With ωB97X-D3(BJ), we obtain for gaseous CHFI2 (name: fluorodiiodomethane) a zero-point energy of 0.540 eV, a lowest harmonic wavenumber of 120 cm-1 and a highest harmonic wavenumber of 3181 cm-1. With ωB97X-D3(BJ), we obtain for gaseous HfCl3(OiPr) (name: trichloro(isopropoxo)hafnium) a zero-point energy of 2.785 eV. Calculations on gaseous ScCl3(OH2)⁻ (doublet, anion of: aquatrichloroscandium) with ωB97X-D3(BJ) yield a zero-point energy of 0.766 eV, a lowest harmonic wavenumber of 46 cm-1 and a highest harmonic wavenumber of 3785 cm-1. With ωB97X-D3(BJ), we obtain for gaseous SnBr2⁺ (doublet, cation of: tin dibromide) a zero-point energy of 0.039 eV. Calculations on gaseous InH2(iPr)⁺ (doublet, cation of: dihydrido(isopropyl)indium) with ωB97X-D3(BJ) yield a zero-point energy of 2.822 eV. With ωB97X-D3(BJ), we obtain for gaseous GeMe3(NH2)⁺ (doublet, cation of: aminotrimethylgermane) a zero-point energy of 3.665 eV. Calculations on gaseous Sb(vinyl)Cl2 (name: dichloro(vinyl)antimony) with ωB97X-D3(BJ) yield a zero-point energy of 1.215 eV, a lowest harmonic wavenumber of 58 cm-1 and a highest harmonic wavenumber of 3219 cm-1. Calculations on gaseous Fe(C2H4)(CO)4⁺ (doublet, cation of: tetracarbonyl(ethylene)iron) with ωB97X-D3(BJ) yield a zero-point energy of 2.409 eV.